DFT results

formula; space group; method; remark; result
Sc6RhSe2; P-62m; r²SCAN; -; mean atomic spin moment of rhodium including its induced spin density 0.06 μB
Sc2ZrZnN; P4/mmm; r²SCAN; -; "n(N 2p) per atom summed over filled states 4.2; mean energy of the filled nitrogen 2p states measured from the Fermi level -4.69 eV"
MgCoSnO4; Imma; r²SCAN+U; -; "E_hull 6 meV/atom; density ρ 5.40 g/cm³; ΔHf (incl. SOC) -2.062 eV per atom"
C21H15FO2S; P21; r²SCAN+SOC; -; r2SCAN-calculated gap including spin-orbit effects 2.93 eV
Rb2Mn2C12O12·2H2O; P21/c; r²SCAN+rVV10; -; "n(Rb 4p) per atom summed over filled states 6.0; rubidium 4p band centre (filled states only, valence band top at zero) -10.26 eV; n(Mn 3d) per atom summed over filled states 5.2; manganese 3d band centre (filled states only, valence band top at zero) -1.74 eV; n(H 1s) per atom summed over filled states 0.4; hydrogen 1s band centre (filled states only, valence band top at zero) -9.15 eV"
Hf2SbAs; R3m; r²SCAN; -; "imaginary part of the interband dielectric function at 0.5 eV 46; imaginary part of the interband dielectric function at 0.75 eV 55; imaginary part of the interband dielectric function at 1 eV 37; imaginary part of the interband dielectric function at 1.25 eV 28; imaginary part of the interband dielectric function at 1.5 eV 23; imaginary part of the interband dielectric function at 2 eV 20"
RbLiTiCl6; P312; r²SCAN+rVV10; -; "DOS effective mass md* of the conduction band 13 m_e; conduction band effective density of states Nc at room temperature 1.2e+21 cm^-3; CB1–CB2 separation 0.00 eV; hole eff. mass 11 m_e; m*_DOS,h 17 m_e; NV (300 K) 1.7e+21 cm^-3"
Ag5Al7; Amm2; r²SCAN; -; "elastic shear modulus 29.4 GPa; modulus of elasticity 80.2 GPa; Poisson coefficient 0.37; density ρ 6.14 g/cm³; bulk modulus (K) 98.5 GPa; universal anisotropy index A^U 1.8"
MgNbNi4; F-43m; r²SCAN; -; "reflectance at 450 nm 59 %; reflectance at 550 nm 62 %; reflectance at 633 nm 53 %; reflectance at 650 nm 54 %"
CuPd2F6; P42/mnm; r²SCAN; -; separation of the two highest valence bands in the VBM spin channel 0.37 eV
Ti6AgSn; P-6m2; r²SCAN; -; formation energy -0.12 eV per atom
Tl2SrUBr8; P-1; r²SCAN+U; -; net spin moment 0.17 μ_B/atom
C6H6BrCdNO3; P-1; r²SCAN+rVV10; -; "average partial charge on nitrogen by Bader partitioning -1.34 e; average partial charge on hydrogen by Bader partitioning 0.28 e; average partial charge on cadmium by Bader partitioning 1.25 e; average partial charge on carbon by Bader partitioning 0.46 e; average partial charge on oxygen by Bader partitioning -1.24 e; average partial charge on bromine by Bader partitioning -0.60 e"
Ni2PdGa2; P4/mbm; r²SCAN; -; "11 component of the elastic stiffness tensor in Voigt notation 218 GPa; 12 component of the elastic stiffness tensor in Voigt notation 152 GPa; 13 component of the elastic stiffness tensor in Voigt notation 130 GPa; 33 component of the elastic stiffness tensor in Voigt notation 255 GPa; 44 component of the elastic stiffness tensor in Voigt notation 62.3 GPa; 66 component of the elastic stiffness tensor in Voigt notation 55.2 GPa"
Y3RhPd2Sn3; P-62m; r²SCAN; -; "11 component of the elastic stiffness tensor in Voigt notation 173 GPa; 12 component of the elastic stiffness tensor in Voigt notation 64.2 GPa; 13 component of the elastic stiffness tensor in Voigt notation 94.9 GPa; 33 component of the elastic stiffness tensor in Voigt notation 116 GPa; 44 component of the elastic stiffness tensor in Voigt notation 60.8 GPa"
MnRh2IrO8; Cmmm; r²SCAN+U; -; "elastic shear modulus 103 GPa; modulus of elasticity 274 GPa; Poisson coefficient 0.32; density ρ 7.89 g/cm³; bulk modulus (K) 254 GPa; universal anisotropy index A^U 3.3"
Mg4IrCu3; P4/mmm; r²SCAN; -; "elastic shear modulus 33.3 GPa; modulus of elasticity 89.1 GPa; Poisson coefficient 0.34; density ρ 6.63 g/cm³; bulk modulus (K) 92.8 GPa; universal anisotropy index A^U 9.0"
Ti6BP2; P-62m; r²SCAN; metallic, and in good metals electrons carry most of the heat; "κe (Wiedemann–Franz, 300 K) 29 W/m-K; Pugh's ductility index (B/G) 1.42; longitudinal wave speed cL 8.31 km/s; S-wave velocity VS 5.01 km/s; Debye-averaged speed of sound 5.54 km/s; ΘD 684 K; minimum lattice thermal conductivity κ_min 1.8 W/m-K"
KPb2LaCl8; Pmmm; r²SCAN+rVV10; -; volume per atom 28.4 Å³ per atom
YCu4Ga6; P-6m2; r²SCAN; -; theoretical VBM–CBM gap 0.00 eV
ThMo2Si2C; P4/mmm; r²SCAN; -; "imaginary part of the interband dielectric function at 3 eV 15; imaginary part of the interband dielectric function at 5 eV 11"
TmNiAl; P-62m; r²SCAN; -; volume per atom 17.3 Å³ per atom
BaTaV2O8; P1; r²SCAN+U; -; "Ta quadrupolar coupling constant CQ (absolute value) 691 MHz; position of the highest-frequency peak in the tantalum NQR spectrum 141 MHz"
Tl3VO4; Imm2; r²SCAN; -; "DOS effective mass md* of the conduction band 3.2 m_e; conduction band effective density of states Nc at room temperature 1.4e+20 cm^-3; CB1–CB2 separation 0.28 eV; hole eff. mass 1.0 m_e; m*_DOS,h 1.7 m_e; NV (300 K) 5.6e+19 cm^-3"